Calculated properties

formula & space group & system & measured & method & remark & result \\
\hline
monoclinic Cd4 O1 S3 & Cm & - & - & PET-OMAD-S (machine-learned potential) & - & bulk modulus K 65 GPa \\
orthorhombic ordered Sn$_{0.5}$Ge$_{2.5}$Pb & Cmm2 & - & - & DFT (r2SCAN) & - & heat of formation 0.18 eV per atom \\
CaPd2Ga3 & P6/mmm & - & - & hybrid DFT (HSE06) & - & DOS near E$_{F}$ (about ±0.2 eV) 0.384 states/eV per atom \\
monoclinic Co1 Si1 Zn1 & P2$_{1}$/m & on the lattice of CoAlSi & - & DFT-PBEsol & - & DOS near E$_{F}$ (about ±0.2 eV) 0.442 states/eV per atom \\
A15 V$_{3}$Ge & - & +1.2% uniaxial strain along [110] & - & SevenNet-0 (machine-learned potential) & - & strain-induced change in total energy 0.826 meV per atom; σ (uniaxial, tension positive) 1.642 GPa \\
rhombohedral Cd1 Mg1 Se3 Zn1 & R3m & - & - & HSEsol & without LO-TO splitting & highest optical phonon frequency at Γ 301 cm-1 \\
tetragonal Nb2 Ni1 & I4/mcm & - & - & LAK & - & DOS near E$_{F}$ (about ±0.2 eV) 1.040 states/eV per atom \\
Pt4Sb & I4/m & - & - & PET-MAD-S 1.6 (machine-learned potential) & - & heat of formation -0.13 eV per atom \\
rhombohedral calcium hexafluorozirconate & R-3 & - & - & DFT-PBEsol & - & ε$_{s}$ 5.8 \\
A-type Y2O3 & P-3m1 & +1.5% uniaxial strain along [1-100] & unstrained Y2O3 (Ia-3): band gap = 5.8 eV & WC & - & theoretical smallest direct gap 4.374 eV \\
RuRhAl2 & P4/mmm & - & - & DFT (r2SCAN) & - & mean atomic volume 13.2 Å³ per atom \\
SrHfPt2 & P4/mmm & - & - & DFT-PBEsol & - & heat of formation -0.88 eV per atom \\